Sr2Ca6RhAu (Fm-3m)
functional: r²SCAN
average atomic basin volume of strontium from Bader analysis: 40.3 Å3
average atomic basin volume of calcium from Bader analysis: 24.2 Å3
average atomic basin volume of rhodium from Bader analysis: 82.0 Å3
average atomic basin volume of gold from Bader analysis: 73.1 Å3

Ga3PdCa2 (P63/mmc)
functional: r²SCAN
plasma energy: 4.09 eV
Fermi-surface rms average of vF: 5.69 ×10⁵ m/s
ρ0 × λ: 18.1 ×10⁻¹⁶ Ω m²
minimum plasma frequency: 3.71 eV
largest principal plasma frequency: 4.26 eV
ρλ product along the best axis: 17.8 ×10⁻¹⁶ Ω m²

Ca2AuZn2As3 (P63/mmc)
functional: r²SCAN
density of states at the Fermi level: 0.029 per eV per atom

MgFeIr6 (P4/mmm)
functional: r²SCAN
bulk modulus K: 279 GPa

PdCu2 (C2/m)
functional: r²SCAN
C46: -11.7 GPa

U2AcRb3O9 (P-3m1)
functional: r²SCAN
effective mass of holes in the a–b plane: 1.0 m₀
hole effective mass along the c axis: 1.0 m₀

AgPd3Mg4 (R-3m)
functional: r²SCAN
spectral extent of optical hyperbolicity: 0.00 eV
average imaginary part of the interband relative permittivity (800–2500 nm): 7.6

HoNa3Si2O7 (P63/m)
functional: r²SCAN
number of electrons in occupied 5d states per Ho atom: 1.2
normalized first moment of the occupied Ho 5d projected density of states about the VBM: -2.52 eV
number of electrons in occupied 3p states per Si atom: 0.9
normalized first moment of the occupied Si 3p projected density of states about the VBM: -3.48 eV
number of electrons in occupied 2p states per O atom: 5.2
normalized first moment of the occupied O 2p projected density of states about the VBM: -1.91 eV